SrMnSi (P4/nmm) by r²SCAN+rVV10 => E_form -0.47 eV/atom
AuSrP (P-6m2) by DFT-r2SCAN => E_form -1.04 eV/atom